Task: estimate the DFT (PBE) result for Cs1 Pb2 Pt1 Rh1 in C2/m.
Answer: ΔH$_{f}$ -0.16 eV atom⁻¹

Q: What does hybrid DFT (HSE06) give for Rb3MoO4(OH) in C2?
A: The computed E$_{gap}$ is 4.76 eV.

Task: estimate the r2SCAN+rVV10 result for TlCl in Cmcm.
Answer: ΔH$_{f}$ -1.20 eV atom⁻¹
Experimentally, TlCl (CsCl type, Pm-3m) has a formation enthalpy of -204 kJ/mol.

Task: estimate the VASP (mBJ) result for a 0.96 µm layer of doped (1 × 10¹⁵/cm³) Al$_{3}$GaAsSb$_{3}$ (remark: an upper limit).
Answer: log₁₀ of the tunnelling current density J$_{t}$ at the breakdown voltage -20 A/cm²

Task: estimate the CCSD(T) embedded in MP2 result for the NH$_{3}$ molecule on a silicon–germanium surface dimer of (100)-oriented silicon strained by −2%.
Answer: adsorption energy E$_{ads}$ of the intact molecule (positive if exothermic) 1.31 eV, hydrogen transfer barrier 0.877 eV, binding energy of the dissociated molecule 2.33 eV and energy release on dissociation of the adsorbed molecule 1.02 eV

Q: What does PBE electron-phonon scattering with PBE bands corrected to HSE06, in an energy-diffusion equation give for 3C-Ga$_{3}$InN$_{4}$ (20 µm thick, doping 2e15 cm⁻³)?
A: The v$_{drift}$ of electrons at breakdown is 1.03 10⁷ cm/s.

Q: What does DFT (r2SCAN) give for MgRhSb in Pnma?
A: The mass density is 7.12 g/cm^3, the cohesive energy is 3.75 eV atom⁻¹ and the electronic DOS g(E$_{F}$) is 0.54 per eV per atom.

Task: estimate the the Wannier-Mott model (on r2SCAN's masses and permittivity) result for Sr$_{2}$BeGe$_{2}$O$_{7}$ in P-42$_{1}$m.
Answer: exciton binding energy in the hydrogenic Wannier model 0.606 eV and exciton Bohr radius (Wannier-Mott model) 3.9 Å